Relaxed structures from a DFT study of these cases:
- solid Ni(C11H17O2)2 (C11H17O2 has SMILES C=CCCCCC(C(C)=O)=C(C)[O-]); molecular crystal
- gaseous Ni(C11H17O2)2 (C11H17O2 has SMILES C=CCCCCC(C(C)=O)=C(C)[O-])

They can include metastable forms, forms that only their symmetry keeps from distorting, and reference structures, such as a clean host or a free molecule. Many lattices were held, and may come from another functional.

The crystal (Ni(C11H17O2)2), relaxed in rev-vdW-DF2 with the lattice free:
{"group": "P2/c", "cell": {"a": 13.584, "b": 4.796, "c": 21.279, "beta": 129.64}, "sites": [["C", "4g", 0.0634, 0.4948, 0.1373], ["C", "4g", 0.1023, 0.4514, 0.7118], ["C", "4g", 0.1114, 0.2599, 0.1169], ["C", "4g", 0.1859, 0.0194, 0.8891], ["C", "4g", 0.2018, 0.3603, 0.1015], ["C", "4g", 0.2497, 0.124, 0.079], ["C", "4g", 0.3133, 0.1064, 0.4578], ["C", "4g", 0.3303, 0.2287, 0.0564], ["C", "4g", 0.3845, 0.0029, 0.538], ["C", "4g", 0.4153, 0.0006, 0.3132], ["C", "4g", 0.4945, 0.1153, 0.8985], ["H", "4g", 0.0059, 0.3643, 0.9132], ["H", "4g", 0.0296, 0.1518, 0.0611], ["H", "4g", 0.0663, 0.2717, 0.7232], ["H", "4g", 0.1208, 0.022, 0.9033], ["H", "4g", 0.1416, 0.1019, 0.3331], ["H", "4g", 0.1527, 0.4812, 0.5524], ["H", "4g", 0.1602, 0.1038, 0.1663], ["H", "4g", 0.1673, 0.0035, 0.0274], ["H", "4g", 0.1733, 0.4188, 0.2647], ["H", "4g", 0.1997, 0.2367, 0.879], ["H", "4g", 0.2716, 0.3703, 0.0036], ["H", "4g", 0.2844, 0.4685, 0.1568], ["H", "4g", 0.3059, 0.0255, 0.6303], ["H", "4g", 0.332, 0.1348, 0.7717], ["H", "4g", 0.382, 0.2121, 0.3122], ["H", "4g", 0.4086, 0.3601, 0.1064], ["H", "4g", 0.4707, 0.0175, 0.2918], ["Ni", "2b", 0.5, 0.5, 0], ["O", "4g", 0.3487, 0.3057, 0.4351], ["O", "4g", 0.4387, 0.3156, 0.9058]]}

A free molecule (22 C, 34 H, 1 Ni and 4 O atoms), relaxed in rev-vdW-DF2:
61
pbc="F F F"
H 4.798 6.762 6.068
H 6.653 6.906 6.122
H -4.798 -6.762 -6.068
H -6.653 -6.906 -6.122
H 6.832 5.691 4.011
H -6.832 -5.691 -4.011
H 4.216 2.397 -0.077
H 4.675 0.683 -0.075
H 3.716 1.337 -1.434
H 0.039 0.713 4.14
H 1.362 1.92 4.24
H 1.729 0.191 4.396
H -0.039 -0.713 -4.14
H -1.362 -1.92 -4.24
H -1.728 -0.191 -4.396
H -4.216 -2.397 0.077
H -4.675 -0.683 0.075
H -3.716 -1.337 1.434
H 4.664 5.796 2.662
H 3.734 5.654 4.166
H -4.664 -5.796 -2.662
H -3.734 -5.654 -4.166
H 4.559 1.449 2.118
H 3.598 1.289 3.572
H -4.559 -1.449 -2.118
H -3.598 -1.289 -3.572
H 4.705 3.364 4.537
H 5.671 3.521 3.065
H -4.705 -3.364 -4.537
H -5.671 -3.521 -3.065
H 3.557 3.729 1.701
H 2.593 3.568 3.166
H -3.557 -3.729 -1.701
H -2.593 -3.568 -3.166
O 1.68 0.573 -0.446
O 0.205 0.323 1.789
O -0.205 -0.323 -1.789
O -1.68 -0.573 0.446
C 5.763 6.549 5.601
C -5.763 -6.549 -5.601
C 2.586 1.024 0.352
C 1.248 0.798 2.381
C -1.248 -0.798 -2.381
C -2.586 -1.024 -0.352
C 5.843 5.887 4.444
C -5.843 -5.887 -4.444
C 2.453 1.164 1.749
C -2.453 -1.164 -1.749
C 3.873 1.388 -0.35
C 1.083 0.919 3.878
C -1.083 -0.919 -3.878
C -3.873 -1.388 0.35
C 4.675 5.35 3.675
C -4.675 -5.35 -3.675
C 3.593 1.737 2.565
C -3.593 -1.737 -2.565
C 4.713 3.821 3.531
C -4.713 -3.821 -3.531
C 3.552 3.268 2.706
C -3.552 -3.268 -2.706
Ni 0 0 0

A free molecule (22 C, 34 H, 1 Ni and 4 O atoms), relaxed in rev-vdW-DF2:
61
pbc="F F F"
H 5.164 -4.783 2.758
H 4.185 -6.365 2.673
H -5.643 5.34 -2.195
H -4.045 5.57 -3.124
H 3.11 -5.843 4.803
H -6.322 3.583 -3.751
H 4.035 -2.584 0.757
H 2.808 -3.605 1.528
H 2.696 -3.239 -0.226
H 0.6 1.671 3.829
H 2.343 1.341 4.041
H 1.152 0.182 4.663
H 0.051 -1.213 -4.042
H -1.46 -0.399 -4.562
H 0.108 0.383 -4.843
H -2.083 3.671 0.026
H -3.093 3.404 -1.435
H -1.577 4.313 -1.562
H 4.866 -3.29 4.675
H 4.581 -4.215 6.155
H -5.08 3.864 -5.992
H -3.591 4.187 -5.092
H 3.29 -0.789 4.098
H 3.823 -2.077 3.037
H -2.116 3.278 -3.596
H -1.551 2.012 -4.668
H 3.116 -2.258 6.151
H 2.162 -3.746 6.092
H -5.243 1.579 -5.083
H -3.724 1.831 -5.952
H 1.164 -2.118 4.58
H 1.817 -3.443 3.621
H -4.053 1.87 -2.889
H -3.443 0.515 -3.834
O 1.485 -1.187 -0.016
O 0.642 0.78 1.613
O 0.185 -0.198 -1.884
O -0.667 1.763 -0.252
C 4.423 -5.447 3.213
C -4.999 5.042 -3.025
C 2.136 -1.597 1.02
C 1.369 0.187 2.498
C -0.517 0.412 -2.777
C -1.289 2.193 -1.297
C 3.85 -5.149 4.382
C -5.357 4.089 -3.888
C 2.132 -0.979 2.287
C -1.265 1.589 -2.571
C 2.96 -2.835 0.758
C 1.361 0.882 3.84
C -0.457 -0.246 -4.136
C -2.064 3.466 -1.051
C 4.123 -3.919 5.193
C -4.54 3.625 -5.056
C 2.919 -1.585 3.43
C -2.069 2.183 -3.708
C 2.847 -3.111 5.502
C -4.274 2.108 -5.035
C 2.109 -2.594 4.264
C -3.497 1.617 -3.809
Ni 0.409 0.287 -0.134
